Computed values

- rhombohedral In$_{5}$Ga$_{2}$PAs$_{6}$ (R3m): DFT (PBEsol) volume 26.2 Å³ per atom